First-principles data

crystal	theory	remark	valence band offset E_v(CdZnTe₂) − E_v(GaSb) [eV]	conduction band offset E_c(CdZnTe₂) − E_c(GaSb) [eV]
CdZnTe₂(100) (P4̄m2) [zincblende (110)] on GaSb(110) (F4̄3m)	r2SCAN+rVV10 with HSE06 band edges	not checked against measurements	-0.74	0.18